Computed values

- V_O near the interface of m-HfO2 (001) over amorphous SiO2, 0.6 Å into the amorphous SiO2 from interface 2, at a site bonded to 1 Hf + 1 Si: HISS (remark: one site in one model; not converged with the cell's size; the same calculation in HSE06 missed its lab check) Et − EV (+2/0, m-HfO2) 4.22 eV